Simulation summary

Q: What does HSE06 ΔSCF on r2SCAN+rVV10 geometries give for a surface Zn atom (bonded to 3 O, and to N of the adsorbate; 1.2 Å below the adsorbate-free surface's top heavy atom) beside the adsorbed product of the step O-Ga(NMe2)2* + H2O → O-Ga(NMe2)(OH)* + HNMe2 (earlier: Ga(NMe2)3 monomer binds at O-H and loses NMe2 as HNMe2) on hydroxylated wurtzite ZnO(0001) surface with 5.6 OH per nm² in bridge sites (adsorption density 0.92 nm⁻²) (remark: its lab check passed, but had no case like this; the slab has an unscreened polarization field; the slab's own field lowers the top's lines by roughly 0.2 eV against the substrate's; its calibration, in a metal, may not carry over; the product may have lower forms)?
A: The Zn 2p3/2 binding energy (referenced to the vacuum level of the adsorbate-free surface, calibrated to one measured line) is 1024.34 eV.